{"formula": "monoclinic gallium sesquioxide", "case": "O-Ti pair (Oᵢ–Ti_Ga), charge 0, spin 1/2, on the Ga site with 6 O at a mean 2.00 Å, about C1 symmetry, nucleus: Ga with 6 O at 1.88 to 2.14 Å, 3.35 Å from the atom with the most spin", "xc": "PBEsol on HSE06 geometries", "remark": "this charge is never the stable one; the isotropic part lacks core polarization", "gallium-69 contact hyperfine constant [MHz]": -27.3, "⁶⁹Ga anisotropic hyperfine parameter b (A∥ = a + 2b) [MHz]": 1.49}
{"formula": "wurtzite GaN", "sg": "P63mc", "case": "B on Ga's site next to Mn on Ga's site, charge -1, spin 5/2, about C1 symmetry, nucleus: Ga with 4 N at 1.90 to 1.96 Å, 3.24 Å from the atom with the most spin", "xc": "r2SCAN on HSE06 geometries", "remark": "the isotropic part lacks core polarization; in a test radical the isotropic part was over 25% off the all-electron value", "gallium-69 contact hyperfine constant [MHz]": 11.5, "⁶⁹Ga anisotropic hyperfine parameter b (A∥ = a + 2b) [MHz]": 0.57}
{"formula": "zincblende gallium monoarsenide", "case": "S-Ga pair (S_As–Ga_As), charge +1, spin 1, about Cs symmetry, nucleus: Ga with 3 As at 2.44 to 2.47 Å and 1 Ga at 2.52 Å, 2.52 Å from the atom with the most spin", "xc": "HSE06", "remark": "the ground state is unsure; the isotropic part lacks core polarization", "gallium-69 contact hyperfine constant [MHz]": 122, "⁶⁹Ga anisotropic hyperfine parameter b (A∥ = a + 2b) [MHz]": 24.9}
{"formula": "zinc-blende GaP", "sg": "F-43m", "case": "vacancy of P next to interstitial H, charge -1, spin 1/2, about Cs symmetry, nucleus: Ga with 1 H at 1.59 Å and 3 P at 2.35 to 2.38 Å, 3.75 Å from the atom with the most spin", "xc": "DD-PBE0 on HSE06 geometries", "remark": "the isotropic part lacks core polarization", "gallium-69 contact hyperfine constant [MHz]": 286, "⁶⁹Ga anisotropic hyperfine parameter b (A∥ = a + 2b) [MHz]": 13.0}